DFT results

glassy InGaZnO₄, In atom (with a share of the trapped electrons; neighbours O at 2.19, 2.45 and 2.45 Å; nearest metal Ga at 2.81 Å; 2.55 Å from the defect) at an O vacancy holding one H (charge -1; as H on metal; the missing O was bonded to 1 Ga and 2 Zn; nearest metals Ga at 1.8 Å, Zn at 2.1 Å, In at 2.5 Å, Zn at 3.0 Å and Zn at 3.4 Å) by r2SCAN ΔSCF (remark: not checked against measurements; a learned potential made the glass; metals trap two of the electrons, and in HSE06 such forms are almost never as stable as charge +1; includes a lasting rearrangement of the glass; without the cell's charged background, about 0.2 eV higher per unit of positive charge) => In 3d BE shift vs. mean In BE of the defect-free film 0.39 eV